| formula | symmetry | system | functional | result |
|---|---|---|---|---|
| NiZn<sub>2</sub>Te<sub>3</sub> | Imm2 | - | DFT (PBE) | formation energy from the elements -0.26 eV per atom |
| ordered Hf<sub>0.5</sub>Ti<sub>0.5</sub>OsAs | Amm2 | -0.5% biaxial strain in the (100) plane | DFT-LDA | cell parameter a 7.701 Å; unit-cell parameter b 11.11 Å; c 6.397 Å; ρ 13.77 g/cc; mean nearest-neighbour (NN) spacing 2.528 Å; shortest As–neighbor distance in the first coordination shell 2.454 Å |
| WTiS<sub>2</sub>Se<sub>2</sub> | P3m1 | - | r²SCAN+D3(BJ) | volume per atom 19.8 Å3/atom |
| MnFeNi<sub>6</sub> | Fm-3m | - | DFT (PBEsol) | formation energy from the elements -0.09 eV per atom |